[HSE] Cu8O7 [I-4m2], neutral vacant Cu site (3-fold site), 30-site supercell (remark: doubtful): total spin moment per cell = 4.999 μB, highest spin moment of any atom = 0.699 μB